DFT results

According to SevenNet-l3i5 (machine-learned potential), PtCd2Zn (P4/mmm) (+1% uniaxial strain along [001]) has a V/N of 18.3 Å³ per atom. According to PBEsol, ordered MoHf0.5Ti0.5O4 (Immm, #71) (lattice fixed to that of Zr2HfTiO8) has a N(E) within ~0.4 eV of EF of 0.441 states/eV per atom, a DOS spin polarization near EF of 74.55 % and a largest atomic spin magnetic moment of 1.599 μ_B. At the PBEsol level, Pr2Ta2O9 (C2/m, #12) (remark: doubtful) shows a N(E) within ~0.4 eV of EF of 0.609 states/eV per atom and a DOS spin polarization near EF of 99.34 %. At the PET-OMAD-S (machine-learned potential) level, Cd2ZnSe3 (P3m1, #156) shows a V/N of 26.2 Å³ per atom.